DFT results

HgLi<sub>3</sub> in Fm-3m / PBEsol / average DOS within approximately ±0.2 eV of the Fermi level 0.407 states/eV per atom / average v<sub>F</sub> 8.018 10⁵ m/s / shear modulus (VRH average) 10.50 GPa / Young's modulus (Voigt–Reuss–Hill average) 28.03 GPa / second-order elastic constant C<sub>11</sub> 31.73 GPa / second-order elastic constant C<sub>12</sub> 26.66 GPa